{"compound": "an isolated pair of neutral Os and Hg atoms", "system": "lowest electronic state found, relative to the separate atoms", "method": "scalar-relativistic ωB97M-V", "remark": "not checked against measurements; lacks spin-orbit coupling, which matters here", "interaction potential at an internuclear distance of 2 Å [eV]": 4.880, "interaction potential at an internuclear distance of 2.2 Å [eV]": 1.872, "interaction potential at an internuclear distance of 2.4 Å [eV]": 0.534, "interaction potential at an internuclear distance of 2.6 Å [eV]": 0.059}
{"compound": "neutral Hf atom interacting with a neutral Hg atom in vacuum", "system": "lowest electronic state found, relative to the separate atoms", "method": "scalar-relativistic LDA", "remark": "not checked against measurements; lacks spin-orbit coupling, which matters here", "interaction potential at an internuclear distance of 1.1 Å [eV]": 195.1, "interaction potential at an internuclear distance of 1.2 Å [eV]": 124.8, "interaction potential at an internuclear distance of 1.3 Å [eV]": 80.93, "interaction potential at an internuclear distance of 1.4 Å [eV]": 53.05, "interaction potential at an internuclear distance of 1.5 Å [eV]": 35.04, "interaction potential at an internuclear distance of 1.6 Å [eV]": 23.23}